Calculated properties

r2SCAN run on amorphous InGaZnO4, O atom (bonded to 1 In, 1 Ga and 2 Zn at 1.91 to 2.25 Å), defect-free, quenched sample 4 (remark: such values missed their lab check; a learned potential made the glass) finished: quadrupole coupling C_Q of ¹⁷O = 3.36 MHz, field-gradient asymmetry η = 0.67
HSE06 on r²SCAN geometries run on amorphous In2O3, O atom (bonded to 3 In at 2.11 to 2.19 Å), defect-free, quenched sample 2 (remark: such values missed their lab check; a learned potential made the glass) finished: quadrupole coupling C_Q of ¹⁷O = 4.51 MHz